crystal  system  method  remark  maximum zone-center phonon frequency (no LO-TO splitting) [cm⁻¹]
stannite HgCu$_{2}$SiTe$_{4}$  +1% biaxial strain parallel to (110)  PET-MAD-S 1.6+D3(BJ) (machine-learned potential)  without LO-TO splitting  344